## (110)-oriented Ti5CN4 surface (I4/mmm), thickness t = 8.4 Å
r2SCAN results
surface formation energy: 1.53 J/m2

## Li2MgTiO4 (I-4m2), (100) surface, 10.1 Å film
MACE-MPA-0 (machine-learned potential) results
surface formation energy: 0.63 J/m2

## (110)-oriented Ni3PdFe2Mn2 surface (P4/mmm), thickness t = 9.3 Å
PBEsol results
surface formation energy: 2.23 J/m2

## (100)-oriented Rh3FeSc4 surface (I4/mmm), thickness t = 11.2 Å
HSE06 results
remark: doubtful: it includes the strain energy of another functional's geometry
surface formation energy: 1.58 J/m2

## (100)-oriented Zn6S5Se surface (C2), thickness t = 11.5 Å
r2SCAN results
surface formation energy: 0.55 J/m2

## Pb3Sn2S2Te3 (Cm), (010) surface, 6.5 Å film
PET-OMAD-S (machine-learned potential) results
surface formation energy: 0.48 J/m2

## (001)-oriented Al3Ga2Zr surface (C2/c), thickness t = 3.9 Å
PET-MAD-S 1.6 (machine-learned potential) results
surface formation energy: 1.21 J/m2

## (110)-oriented Al4Cu3Mn surface (P4/mmm), thickness t = 6.2 Å
HSE06 results
remark: doubtful: it includes the strain energy of another functional's geometry
surface formation energy: 1.02 J/m2

## (110)-oriented AuPt2 surface (I4/mmm), thickness t = 9.9 Å
HSEsol results
remark: doubtful: it includes the strain energy of another functional's geometry
surface formation energy: 1.96 J/m2

## (110)-oriented Al4Co3Mn surface (P4/mmm), thickness t = 10.0 Å
WC results
remark: doubtful: it includes the strain energy of another functional's geometry
surface formation energy: 2.41 J/m2

## (0001)-oriented Zn2Au2Pd surface (R-3m), thickness t = 9.5 Å
PBEsol results
surface formation energy: 1.13 J/m2

## (110)-oriented PdMoTa2 surface (P4/mmm), thickness t = 9.1 Å
PBEsol results
surface formation energy: 2.41 J/m2

## (11-20)-oriented InMg2N surface (R-3m), thickness t = 6.4 Å
PBEsol results
surface formation energy: 1.18 J/m2

## V4AlC2P (P-6m2), (11-20) surface, 7.4 Å film
HSE06 results
remark: doubtful: it includes the strain energy of another functional's geometry
surface formation energy: 2.95 J/m2

## VRh3 (P63/mmc), (0001) surface, 8.5 Å film
r2SCAN results
surface formation energy: 2.52 J/m2

## (100)-oriented SnTi3C surface (P4/mbm), thickness t = 11.8 Å
OFR2 results
remark: doubtful: it includes the strain energy of another functional's geometry
surface formation energy: 2.10 J/m2